At the HSE06 level, the calcium-yttrium pair (CaAl–YAl) in alpha-Al2O3 (in its lowest form at each charge) (remark: not checked against measurements) shows a (-1/0) defect level above the top of the valence band of 1.19 eV, a pressure derivative of the (0/-1) level position above the valence-band maximum of 4 meV/GPa and a rate of change with pressure of E_C − E_T for the (0/-1) level of 47 meV/GPa.

At the DD-RSH-CAM level, Co on Sc's site in cubic Sc2O3 (Ia-3) (on the 8a site with 6 O neighbours at a mean 2.12 Å) (remark: less sure for a partly filled d or f shell; the carriers may be the host's own; a charge may not be stable; the host's gap may be too wide; this method missed its lab check) shows a (+3/+4) defect level above the top of the valence band of 1.04 eV, a (+3/+4) defect level below the bottom of the conduction band of 6.24 eV, a (+1/+3) defect level above the top of the valence band of 1.15 eV and a (+1/+3) defect level below the bottom of the conduction band of 6.12 eV.

At the HSE06 level, the titanium-zirconium pair (TiAl–ZrAl) in wurtzite AlN (P6_3mc) (in its lowest form at each charge) (remark: not checked against measurements) shows a (0/+1) defect level above the top of the valence band of 4.07 eV, a pressure derivative of the (+1/0) level position above the valence-band maximum of 2 meV/GPa and a rate of change with pressure of E_C − E_T for the (+1/0) level of 42 meV/GPa.

At the DD-r2SCAN level, Li on Ga's site next to Mg on Ga's site in wurtzite GaN (P63mc) (net spin 2 μB at charge +1 and 1 μB at charge 0) (remark: the same atoms are lower as another defect) shows a (0/+1) defect level above the top of the valence band of 0.80 eV and a (0/+1) defect level below the bottom of the conduction band of 2.89 eV.

According to HISS, a vacancy on the titanium sublattice (VTi) in anatase (TiO2) (net spin 2 μB at charge 0 and 1 μB at charge -1, in a metastable form at charge -1) (remark: one charge is never the lowest (negative U); this method missed its lab check) has a (-1/0) defect level above the top of the valence band of 2.64 eV and a (-1/0) defect level below the bottom of the conduction band of 1.82 eV.

At the PBEsol on r2SCAN geometries level, an extra Ir atom in amorphous Zn2SiO4 (mean over cells' lowest sites) (remark: not checked against measurements; a learned potential made the glass) shows a (+2/+3) defect level above the top of the valence band of 0.66 eV, a (+1/+2) defect level above the top of the valence band of 1.07 eV and a (-1/+1) defect level above the top of the valence band of 2.23 eV.

At the r2SCAN+rVV10 on r2SCAN geometries level, densified glassy SiO2 with a single Ni interstitial (mean over cells' lowest sites) (remark: not checked against measurements; the glass is a bond-switching model; charge or spin leaves the guest in some cells; an electronic state is unsure; inside a band) shows a (+2/+3) defect level above the top of the valence band of -1.17 eV.

At the r2SCAN with HSE06 band edges level, an interstitial iron atom (Fe_i) in Al8 As7 Sb1 (F-43m) (an ordered alloy) (remark: a lower state may be missing; less sure for a partly filled d or f shell; a charge may not be stable) shows a (+1/+2) defect level above the top of the valence band of 0.14 eV and a (+1/+2) defect level below the bottom of the conduction band of 1.52 eV.

At the HISS level, an interstitial nitrogen atom (N_i) in Hf1 O4 Zr1 (Pc) (net spin 1 μB at charge +4 and 0 μB at charge +3, in a metastable form at charge +3) (remark: one charge is never the lowest (negative U); an unsure charge correction; the host itself traps this carrier about as well; this method missed its lab check) shows a (+3/+4) defect level above the top of the valence band of 1.14 eV and a (+3/+4) defect level below the bottom of the conduction band of 5.35 eV.

According to r2SCAN with HSE06 band edges, an interstitial argon atom (Ar_i) in Al7 Ga1 N8 (Cm) (an ordered alloy) (remark: the carriers may be the host's own; a lower state may be missing; an unsure finite-size correction; a charge may not be stable; the host's gap may be too narrow) has a (+1/+2) defect level above the top of the valence band of 1.02 eV and a (+1/+2) defect level below the bottom of the conduction band of 4.20 eV.

According to HSE06, the gold-lithium pair (Au_Si–Li_i) in diamond cubic Si (net spin 1 μB at charge -1 and 0 μB at charge -2) has a (-2/-1) defect level above the top of the valence band of 1.12 eV and a (-2/-1) defect level below the bottom of the conduction band of 0.02 eV.

According to DD-RSH-CAM, an interstitial gold atom (Au_i) in tetragonal PbTiO3 (remark: a lower state may be missing; spin-orbit coupling matters here, and is left out; less sure for a partly filled d or f shell; this method missed its lab check) has a (+1/+3) defect level above the top of the valence band of 1.56 eV and a (+1/+3) defect level below the bottom of the conduction band of 2.30 eV.